Computed values

r²SCAN+rVV10 gives the ligand transfer F* + Al(CH3)3 → CH3* + AlF(CH3)2, which hands CH3 to a top Hf atom (originally bonded to 5 F and 3 O; already with 1 CH3 in place of as many F) on fluorinated ($\bar{1}$11)-oriented slab of monoclinic HfO$_2$ with 18.3 × 10¹⁴ fluorine atoms per cm² (A = 1.31 nm² per surface cell) (remark: a surface atom is also pulled from its site; the product has a lower form; the starting surface has a lower form; the surface is metastable, as it has a lower form) a r(C–Hf) for the newly formed bond, product of 2.16 Å.